First-principles data

the reaction CH2CHC* → CHCHC* + H* on Ru(10-15) / r2SCAN+rVV10//rev-vdW-DF2 (remark: not checked against measurements) / reaction energy for separately adsorbed reactants and products -0.30 eV
amorphous HfO2 with 6.7 OH per nm², reaction OH* + triazole → C2H2N3* + H2O (triazole = 1,2,4-triazole), 1.19 nm² cell / rev-vdW-DF2//r2SCAN+rVV10 (remark: not checked against measurements; one patch of a glass that a learned potential made) / final-state energy with products adsorbed, relative to reactants at infinite separation -0.70 eV / reaction energy including product desorption, relative to the separated reactants -0.06 eV / by-product desorption energy 0.64 eV
H–Si(110) (every top-layer Si singly H-terminated), reaction Si-H* + Si2H6 → Si-SiH2(SiH3)* + H2, lateral cell area: 1.25 nm² / r2SCAN+rVV10 (remark: not checked against measurements) / final-state energy with products adsorbed, relative to reactants at infinite separation -0.22 eV / reaction energy including product desorption, relative to the separated reactants -0.18 eV / by-product desorption energy 0.04 eV
amorphous Al2O3 with 7.2 OH/nm², reaction [C2H5O]* + Ru(EtCp)2 → EtCp* + [C2H5O]Ru(EtCp) (Ru(EtCp)2 = bis(ethylcyclopentadienyl)ruthenium) at a full inhibitor layer of ethanol (bound by EtOH + OH* → C2H5O* + H2O; 5.4 per nm²), less one molecule per cell,, lateral cell area: 1.11 nm² / HSE06-D3(BJ)//r2SCAN+rVV10 (remark: not checked against measurements; one patch of a glass that a learned potential made; the slab has a lower form) / reaction energy including product desorption, relative to the separated reactants 3.81 eV
methylated a-SiO2 representing SiOCH, with surface densities of 2.8 nm⁻² for Si-CH3 and 1.4 nm⁻² for OH, reaction Ru(dmbd)(CO)3 → Ru(dmbd)(CO)2* + CO (Ru(dmbd)(CO)3 = tricarbonyl(2,3-dimethylbutadiene)ruthenium), lateral cell area: 1.45 nm² / HSE06-D3(BJ)//r2SCAN+rVV10 (remark: not checked against measurements; one patch of a glass that a learned potential made; the slab may have a lower form) / final-state energy with products adsorbed, relative to reactants at infinite separation 0.59 eV / reaction energy including product desorption, relative to the separated reactants 0.97 eV / by-product desorption energy 0.38 eV
step in which adsorbed CH2CH and adsorbed O react to give adsorbed CH2C and adsorbed OH on Cu(111) / r2SCAN+rVV10//rev-vdW-DF2 (remark: not checked against measurements) / reaction energy for separately adsorbed reactants and products -0.22 eV
decomposition of adsorbed SiHN(CH3)2 to adsorbed N(CH3)2 and adsorbed SiH on the W(110) surface / r2SCAN+rVV10//rev-vdW-DF2 (remark: not checked against measurements) / reaction energy for separately adsorbed reactants and products -0.50 eV
Mo(OH)* → Mo* + OH* on the Mo(111) surface / r2SCAN+rVV10//rev-vdW-DF2 (remark: this method puts whole depositions too far uphill) / reaction energy for separately adsorbed reactants and products 0.36 eV